{"formula": "Ta2NbSi6", "sg": "C222", "xc": "GGA-PBEsol", "a-axis length [Å]": 4.765, "b [Å]": 8.256, "lattice constant c [Å]": 6.560, "D_calc [g/cm^3]": 8.022, "average nearest-neighbour interatomic distance [Å]": 2.566, "closest atom–atom distance [Å]": 2.550}
{"formula": "CoNiB2", "sg": "Amm2", "xc": "GGA-PBEsol", "a-axis length [Å]": 2.975, "b [Å]": 2.873, "lattice constant c [Å]": 7.213, "D_calc [g/cm^3]": 7.501, "average nearest-neighbour interatomic distance [Å]": 1.932, "closest atom–atom distance [Å]": 1.806}